DFT results

## Si–O bond cleavage in Si(OSiH3)(OH)2-OSiH3 (a cluster model of SiO2) by HF2⁻ in aqueous solution, 4 further explicit waters, etchant at 1 mol/L, associative path
LC-ωPBE-D3(BJ)/SMD//B3LYP-D4 results
remark: this method missed its lab check; the change with temperature is unreliable
log10 of the Eyring rate per bond in s⁻¹ (80 °C, 1 mol/L of etchant): 3.3

## Si-O bond breaking by H2O in the water-solvated Si(OSiH3)(OH)2-OH cluster model of SiO2, 3 further explicit waters, in pure water, associative path
PBE0-D3(BJ)/SMD//B3LYP-D4 results
remark: this method missed its lab check; the change with temperature is unreliable
log10 of the Eyring rate per bond in s⁻¹ (80 °C, in pure water): -0.5
log10 of the Eyring rate per bond in s⁻¹ (160 °C, in pure water): 0.1